AlNi2Ta, (110) surface slab, ~13 Å thick, outermost Ni replaced by Fe by r2SCAN (remark: doubtful) -> work function 4.53 eV